- Al2O3 on cation-terminated In0.5Ga0.5As(001), O atom (bonded to 1 Al at 1.81 Å, 1 Ga at 1.97 Å and 1 In at 2.15 Å; 5.0 Å from the defect's centre; 0.2 Å into the amorphous Al2O3 from the interface) at an O vacancy (charge +2; at the interface) in a stack: r²SCAN ΔSCF on HSE06 geometries (remark: atoms' shifts narrowly missed their lab check; one small model of the interface; the alloy is an ordered stand-in; not converged with the cell's size) O 1s core-level shift relative to the same atom in the defect-free structure 1.32 eV
- MgO (space group Fm-3m), Ga on Mg's site next to interstitial H, charge 0, atom: O with 5 Mg at 1.92 to 2.18 Å, 2.0 Å from the defect: PBEsol ΔSCF on r²SCAN geometries (remark: such values missed their lab check) ΔBE(O 1s) vs. defect-free bulk -0.97 eV
- Al2O3 on (0001)-oriented GaN, O atom (bonded to 3 Al at 1.81 to 1.95 Å; 2.6 Å from the defect's centre; 3.1 Å into the amorphous Al2O3 from the interface at the Ga face (0001) of GaN) at an O vacancy (charge 0; 1.1 Å into the amorphous Al2O3 from the interface at the Ga face (0001) of GaN) in a stack: r²SCAN ΔSCF on HSE06 geometries (remark: atoms' shifts narrowly missed their lab check; one small model of the interface; the glass has partly ordered) O 1s binding energy shift relative to the average inside the defect-free amorphous Al2O3 -0.44 eV
- amorphous In-Ga-Zn oxide (In:Ga:Zn = 4:1:1), O atom (neighbours In at 2.05 Å (which has 5 O), In at 2.10 Å (6 O), In at 2.11 Å (5 O); 2.69 Å from the defect) at interstitial H (charge -1; as H on metal; nearest metals In at 1.8 Å, In at 2.1 Å, Zn at 3.0 Å, In at 3.1 Å and In at 3.4 Å): r²SCAN ΔSCF (remark: not checked against measurements; a learned potential made the glass; usually not the lowest form at this charge; without the cell's charged background, about 0.2 eV higher per unit of positive charge) oxygen 1s core-level binding energy minus its mean value in the film without defects -0.24 eV
- HfO2/SiO2 (IL)/Si(001), O atom (bonded to 3 Hf at 1.99 to 2.19 Å; 2.8 Å from the defect's centre; 2.9 Å into the amorphous HfO2 from the SiO2/HfO2 interface nearest the channel's upper face) at an O vacancy (charge 0; 4.5 Å into the amorphous HfO2 from the SiO2/HfO2 interface nearest the channel's upper face) in a stack: PBEsol ΔSCF on HSE06 geometries (remark: atoms' shifts narrowly missed their lab check; one small model of the interface; without the defect, a final state kept from drawing electrons into an empty level; a final state kept from drawing electrons into an empty level) O 1s core-level shift relative to the same atom in the defect-free structure -0.03 eV, O 1s chemical shift due to initial-state effects, relative to the same atom in the defect-free system 0.03 eV, ΔE_B^final(O 1s), screening term only, vs. the same atom without the defect -0.06 eV
- hydroxylated hexagonal La2O3(0001), with 10.0 OH per nm², O atom (in C6H17N2OZr; bonded to H and Zr, and to La of the surface; accepting an H bond from O) of the adsorbed product of the step O-Zr(NEtMe)3* + H2O → O-Zr(NEtMe)2(OH)* + HNEtMe (earlier: Zr(NEtMe)4 binds at O-H and loses NEtMe as HNEtMe), coverage 0.83 per nm²: PBEsol ΔSCF on r²SCAN+rVV10 geometries (remark: not checked against measurements; one of several forms of this termination; the surface is metastable, as it has a lower form; the product may have lower forms; a little less sure, as it converged slowly) O 1s binding energy shift relative to O bonded to 2 H in gas-phase H2O -4.85 eV
- amorphous HfO2 film on amorphous InGa3Zn2O8, O atom (bonded to 1 H at 1.00 Å, 1 Ga at 1.87 Å and 1 In at 2.13 Å; bonded to the added H; 2.5 Å into the amorphous InGa3Zn2O8 from the interface) at a Ga vacancy with added H (charge -2; 3.0 Å into the amorphous InGa3Zn2O8 from the interface) in a stack: PBEsol ΔSCF on HSE06 geometries (remark: atoms' shifts narrowly missed their lab check; one small model of the interface; includes a wider rearrangement of the stack; an unsure alignment) O 1s core-level shift relative to the same atom in the defect-free structure 1.15 eV, O 1s chemical shift due to initial-state effects, relative to the same atom in the defect-free system 0.65 eV, ΔE_B^final(O 1s), screening term only, vs. the same atom without the defect 0.50 eV
- amorphous Ga-Zn oxide (Ga:Zn = 1:5), O atom (neighbours Zn at 1.95 Å (which has 4 O), Zn at 1.96 Å (4 O), Zn at 2.01 Å (4 O), Zn at 2.07 Å (4 O)), defect-free, quenched sample 6: r²SCAN ΔSCF (remark: not checked against measurements; a learned potential made the glass) oxygen 1s core-level binding energy minus its mean value in the film without defects -0.07 eV
- a-InGaZnO (In:Ga:Zn = 2:3:1), O atom (neighbours Ga at 1.85 Å (which has 4 O), In at 2.09 Å (5 O), In at 2.14 Å (4 O); 2.57 Å from the defect) at an O vacancy (charge +2; the missing O was bonded to 3 In; nearest metals In at 2.2 Å, In at 2.4 Å, In at 2.7 Å, Ga at 2.8 Å and Zn at 3.3 Å): HSE06 ΔSCF on r²SCAN geometries (remark: not checked against measurements; a learned potential made the glass; without the cell's charged background, about 0.2 eV higher per unit of positive charge) oxygen 1s core-level binding energy minus its mean value in the film without defects 0.42 eV
- clean In0.5Ga0.5As(110) slab, O atom (bonded to C, and to Ga of the surface; accepting an H bond from O) of intact adsorbed hexafluoroacetylacetone (enol), coverage 0.69 per nm²: HSE06 ΔSCF on r²SCAN+rVV10 geometries (remark: not checked against measurements; the alloy is an ordered stand-in) core-level O 1s binding-energy shift relative to O bonded to C in gaseous Hhfac -2.73 eV
- ZrO2/SiO2 (IL)/Si(001), O atom (bonded to 1 Si at 1.61 Å and 1 Zr at 2.05 Å with an angle of 95°; 2.1 Å from the defect's centre; 2.4 Å into the amorphous SiO2 from the SiO2/ZrO2 interface nearest the channel's upper face) at interstitial H (charge -1; 2.8 Å into the amorphous SiO2 from the Si/SiO2 interface at the channel's upper face) in a stack: r²SCAN ΔSCF on HSE06 geometries (remark: atoms' shifts narrowly missed their lab check; one small model of the interface; atoms move off their sites) O 1s core-level shift relative to the same atom in the defect-free structure -2.27 eV
- a-InGaZnO (In:Ga:Zn = 3:1:1), O atom (of those within 4 Å) whose 1s level changes most at an O vacancy holding one H (charge -1; with two electrons trapped on metals): r²SCAN ΔSCF (remark: not checked against measurements; a learned potential made the glass; without the cell's charged background, about 0.2 eV higher per unit of positive charge; most sites may ionize in a larger cell; some sites aren't minima in HSE06; some sites include a lasting rearrangement of the glass; most sites are probably less stable than at charge +1) site-averaged oxygen 1s core-electron binding energy shift (ΔCEBE) for the 3 sites bonded to 3 indium and 1 gallium atoms, relative to the oxygen mean in the defect-free film 0.23 eV, site-averaged oxygen 1s core-electron binding energy shift (ΔCEBE) for the 5 sites bonded to 3 indium and 1 zinc atoms, relative to the oxygen mean in the defect-free film -0.39 eV, mean O 1s core-level binding-energy shift over the 3 sites bonded to 4 In (relative to the O mean in the defect-free film) -0.63 eV
- amorphous HfO2 film on amorphous In2O3, O atom (bonded to 2 In at 2.06 to 2.32 Å and 1 Hf at 2.21 Å; 2.3 Å from the defect's centre; 1.2 Å into the amorphous In2O3 from the interface) at an O vacancy with 2 N in place of 2 O beside it (charge +2; 0.6 Å into the amorphous In2O3 from the interface) in a stack: r²SCAN ΔSCF on HSE06 geometries (remark: atoms' shifts narrowly missed their lab check; one small model of the interface; includes a wider rearrangement of the stack) O 1s binding energy shift relative to the average inside the defect-free amorphous In2O3 0.34 eV
- AlN(0001), with three F for every four top Al atoms, O atom (bonded to C, and to Al of the surface) of intact adsorbed acetic acid, coverage 1.00 per nm²: r²SCAN ΔSCF on r²SCAN+rVV10 geometries (remark: not checked against measurements; the slab has an unscreened polarization field; a bond of the surface opens) chemical shift ΔE_b of the oxygen 1s binding energy relative to oxygen bonded to carbon in AcOH vapour 1.92 eV, O 1s BE shift, initial-state part (reference: O bonded to C in gas-phase AcOH) 3.46 eV, electronic relaxation part of the oxygen 1s XPS shift, referenced to O attached to C in AcOH vapour -1.54 eV
- amorphous Ga-Zn oxide (Ga:Zn = 1:1), O atom (of a hydroxyl; neighbours Ga at 1.83 Å (which has 4 O), Ga at 1.92 Å (5 O); H at 1.013 Å; 1.01 Å from the defect) at interstitial H (charge +1; as a hydroxyl; nearest metals Zn at 2.5 Å, Ga at 2.5 Å, Ga at 2.5 Å, Ga at 2.6 Å and Zn at 2.8 Å): HSE06 ΔSCF on r²SCAN geometries (remark: a learned potential made the glass; includes a lasting rearrangement of the glass; without the cell's charged background, about 0.2 eV higher per unit of positive charge) oxygen 1s core-level binding energy minus its mean value in the film without defects 1.29 eV
- SiO2 (nitrided) on SiC (4H polytype, polar planes), O atom (bonded to 2 Si at 1.59 to 1.60 Å with an angle of 138°; 4.8 Å from the defect's centre; 5.1 Å into the amorphous SiO2 from the interface at the Si face (0001) of 4H-SiC) at an O vacancy (charge 0; 2.3 Å into the amorphous SiO2 from the interface at the C face (000-1) of 4H-SiC) in a stack: HSE06 ΔSCF (remark: atoms' shifts narrowly missed their lab check; one small model of the interface) O 1s binding energy shift relative to the average inside the defect-free amorphous SiO2 -0.21 eV
- amorphous Si2N2O terminated with 1.7 NH2, 3.4 OH and 3.4 NH per nm², O atom (in O2; bonded to O; accepting an H bond from N) of reacted O3 (split into O2 (on Si) and H2NO (with NH2 from the slab, with no bond to the surface)), coverage 0.85 per nm²: PBEsol ΔSCF on r²SCAN+rVV10 geometries (remark: not checked against measurements; one small patch, and a learned potential made the glass; the surface is metastable, as it has a lower form; other products may be lower; less sure, as electrons probably drifted into a level that the hole pulls down) core-level O 1s binding-energy shift relative to O bonded to 2 O in gaseous O3 -10.10 eV
- amorphous In-Ga-Zn oxide (In:Ga:Zn = 10:1:1), O atom (neighbours Ga at 1.84 Å (which has 4 O), Zn at 1.87 Å (4 O), In at 2.12 Å (5 O); 3.91 Å from the defect) at an O vacancy holding one H (charge -1; as H on metal; the missing O was bonded to 2 In and 1 Ga; nearest metals In at 1.6 Å, In at 2.1 Å, Ga at 2.4 Å, Zn at 3.6 Å and In at 3.9 Å): LAK ΔSCF on r²SCAN geometries (remark: not checked against measurements; a learned potential made the glass; it may ionize in a larger cell; metals trap two of the electrons, and in HSE06 such forms are almost never as stable as charge +1; without the cell's charged background, about 0.2 eV higher per unit of positive charge) oxygen 1s core-level binding energy minus its mean value in the film without defects 0.03 eV
- amorphous In-Zn oxide (In:Zn = 1:5), O atom (neighbours Zn at 1.99 Å (which has 5 O), Zn at 2.00 Å (4 O), Zn at 2.01 Å (4 O), Zn at 2.03 Å (4 O)), defect-free, quenched sample 3: LAK ΔSCF on r²SCAN geometries (remark: not checked against measurements; a learned potential made the glass) oxygen 1s core-level binding energy minus its mean value in the film without defects 0.15 eV
- amorphous HfO2 film on amorphous InGaZnO4, O atom (bonded to 2 Ga at 1.86 to 1.91 Å, 1 Zn at 1.93 Å and 1 In at 2.27 Å; 4.5 Å from the defect's centre; 4.8 Å into the amorphous InGaZnO4 from the interface) at an O vacancy with added 2 H (charge +2; 5.1 Å into the amorphous InGaZnO4 from the interface) in a stack: r²SCAN ΔSCF on HSE06 geometries (remark: atoms' shifts narrowly missed their lab check; one small model of the interface; includes a wider rearrangement of the stack; the passivant doesn't stay bonded at the defect) O 1s binding energy shift relative to the average inside the defect-free amorphous InGaZnO4 0.48 eV
- Hf0.5Zr0.5O2/SiO2 (IL)/Si(001), O atom (bonded to 1 Si at 1.63 Å, 1 Hf at 2.07 Å and 1 Zr at 2.29 Å; 2.3 Å from the defect's centre; 0.3 Å into the amorphous SiO2 from the SiO2/Hf0.5Zr0.5O2 interface nearest the channel's lower face) at an O vacancy (charge 0; 0.1 Å into the amorphous SiO2 from the SiO2/Hf0.5Zr0.5O2 interface nearest the channel's lower face) in a stack: PBEsol ΔSCF on HSE06 geometries (remark: atoms' shifts narrowly missed their lab check; one small model of the interface) O 1s BE shift vs. the mean BE inside defect-free a-SiO2 on the channel's top surface -0.35 eV, initial-state (ground-state) contribution to the O 1s CLS vs. the mean line in defect-free amorphous SiO2 on the upper face of the channel 0.42 eV, screening part of the O 1s core-level binding-energy shift vs. the average line in defect-free a-SiO2 on the channel's upper face -0.77 eV
- α-alumina (space group R-3c), Y_Al-Va_O, charge +2, atom: O with 3 Al at 1.78 to 1.94 Å and 1 Y at 2.18 Å, 1.8 Å from the defect: HSE06 ΔSCF on r²SCAN geometries (remark: such values missed their lab check) ΔBE(O 1s) vs. defect-free bulk 0.82 eV
- SiO2 on the polar faces of GaN, O atom (bonded to 1 Si at 1.62 Å and 1 Ga at 1.82 Å with an angle of 125°; 2.7 Å from the defect's centre; 1.0 Å into the amorphous SiO2 from the interface at the Ga face (0001) of GaN) at an O vacancy (charge 0; 0.7 Å into the amorphous SiO2 from the interface at the Ga face (0001) of GaN) in a stack: HSE06 ΔSCF (remark: atoms' shifts narrowly missed their lab check; one small model of the interface) O 1s binding energy shift relative to the average inside the defect-free amorphous SiO2 -1.75 eV
- amorphous In-Ga-Zn oxide (In:Ga:Zn = 1:3:6), O atom (neighbours Zn at 1.90 Å (which has 4 O), Zn at 1.93 Å (3 O), Zn at 1.98 Å (2 O); 2.61 Å from the defect) at an O vacancy with one H 2.9 Å away (charge -1; as H on metal; the missing O was bonded to 1 Ga and 3 Zn; the metals nearest to the vacant site are Zn at 1.7 Å, Ga at 1.7 Å, Zn at 1.7 Å, Zn at 2.6 Å and Zn at 2.9 Å): r²SCAN ΔSCF (remark: not checked against measurements; a learned potential made the glass; metals trap two of the electrons, and in HSE06 such forms are almost never as stable as charge +1; without the cell's charged background, about 0.2 eV higher per unit of positive charge) oxygen 1s core-level binding energy minus its mean value in the film without defects -1.09 eV
- pristine tungsten (110) substrate, O atom (in C11H10Co2O5; bonded to C, and to W of the surface; one of 2 alike) of the adsorbed product of the step CCTBA → CO* + C11H10Co2O5* (CCTBA dissociates at its Co-C bond), coverage 0.88 per nm²: r²SCAN ΔSCF on r²SCAN+rVV10 geometries (remark: not checked against measurements; the product may have lower forms) ΔE_B(O 1s) + Φ(adsorbate-free surface), relative to gaseous Co2(CO)6(HC≡CtBu), O bonded to C -3.83 eV, initial-state part of the O 1s shift (relative to O bonded to C in gaseous CCTBA, after adding the adsorbate-free surface's work function) -0.77 eV, final-state (screening) part of the O 1s shift (relative to O bonded to C in gaseous CCTBA, after adding the adsorbate-free surface's work function) -3.06 eV
- non-crystalline In-Zn oxide of metal composition In:Zn = 2:1, O atom (neighbours In at 2.10 Å (which has 5 O), In at 2.11 Å (5 O), In at 2.14 Å (5 O); 2.44 Å from the defect) at an O vacancy holding two H (charge 0; as two H on metals; the missing O was bonded to 4 In; nearest metals In at 2.1 Å, In at 2.3 Å, In at 2.4 Å, In at 2.8 Å and Zn at 3.7 Å): LAK ΔSCF on r²SCAN geometries (remark: not checked against measurements; a learned potential made the glass) oxygen 1s core-level binding energy minus its mean value in the film without defects -0.26 eV
- nitrided SiO2/Si(001), O atom (bonded to 2 Si at 1.63 to 1.65 Å with an angle of 168°; 2.9 Å from the defect's centre; 1.3 Å into the amorphous SiO2 from the interface) at a regular Si-Si bond with added N (charge 0; spin moment 1 μB; 1.2 Å into the Si from the interface) in a stack: r²SCAN ΔSCF on HSE06 geometries (remark: atoms' shifts narrowly missed their lab check; one small model of the interface; the mean of any spin-split line) O 1s binding energy shift relative to the average inside the defect-free amorphous SiO2 -0.44 eV
- non-crystalline In-Ga oxide of metal composition In:Ga = 1:1, O atom (neighbours Ga at 1.87 Å (which has 4 O), Ga at 1.99 Å (5 O), In at 2.06 Å (4 O); 3.91 Å from the defect) at an O vacancy (charge 0; the missing O was bonded to 3 Ga; nearest metals Ga at 1.4 Å, Ga at 1.9 Å, Ga at 2.3 Å, In at 3.4 Å and Ga at 3.7 Å): HSE06 ΔSCF on r²SCAN geometries (remark: not checked against measurements; a learned potential made the glass) oxygen 1s core-level binding energy minus its mean value in the film without defects -0.27 eV
- amorphous Al2O3 film on amorphous InGaZn4O7, O atom (bonded to 1 H at 0.98 Å and 2 Al at 1.80 to 1.86 Å; bonded to the added H; 3.1 Å into the amorphous Al2O3 from the interface) at an O vacancy with added H (charge +3; 3.7 Å into the amorphous Al2O3 from the interface) in a stack: r²SCAN ΔSCF on HSE06 geometries (remark: atoms' shifts narrowly missed their lab check; one small model of the interface; includes a wider rearrangement of the stack; atoms move off their sites; the passivant doesn't stay bonded at the defect; a lower structure may be missing) O 1s binding energy shift relative to the average inside the defect-free amorphous Al2O3 2.72 eV
- bare InP(110), O atom (bonded to P of the surface) of reacted N2O (split into N2 (with no bond to the surface) and O (on P)), coverage 0.68 per nm²: HSE06 ΔSCF on r²SCAN+rVV10 geometries (remark: not checked against measurements; other products may be lower) chemical shift ΔE_b of the oxygen 1s binding energy relative to oxygen bonded to nitrogen in N2O vapour -7.81 eV
- a-InGaZnO (In:Ga:Zn = 1:3:2), O atom (of a hydroxyl; neighbours Ga at 1.88 Å (which has 5 O), Zn at 1.96 Å (4 O); H at 1.002 Å; 1.0 Å from the defect) at interstitial H (charge +1; as a hydroxyl; nearest metals Zn at 2.3 Å, Ga at 2.3 Å, Zn at 2.8 Å, Ga at 2.9 Å and Ga at 3.0 Å): HSE06 ΔSCF on r²SCAN geometries (remark: a learned potential made the glass; includes a lasting rearrangement of the glass; without the cell's charged background, about 0.2 eV higher per unit of positive charge) oxygen 1s core-level binding energy minus its mean value in the film without defects 1.11 eV
- amorphous In-Ga oxide (In:Ga = 2:1), O atom (neighbours In at 2.08 Å (which has 6 O), In at 2.11 Å (6 O), In at 2.13 Å (5 O); 2.84 Å from the defect) at an O vacancy holding one H (charge -1; as H on metal; the missing O was bonded to 2 In and 1 Ga; nearest metals In at 1.9 Å, In at 2.0 Å, Ga at 2.8 Å, In at 3.4 Å and In at 3.4 Å): HSE06 ΔSCF on r²SCAN geometries (remark: not checked against measurements; a learned potential made the glass; it may ionize in a larger cell; metals trap two of the electrons, and in HSE06 such forms are almost never as stable as charge +1; includes a lasting rearrangement of the glass; without the cell's charged background, about 0.2 eV higher per unit of positive charge) oxygen 1s core-level binding energy minus its mean value in the film without defects -0.70 eV